{"formula": "Mo1 N1 Zr1", "sg": "P4/nmm, no. 129", "xc": "r2SCAN", "formation energy per atom [eV atom⁻¹]": -1.28}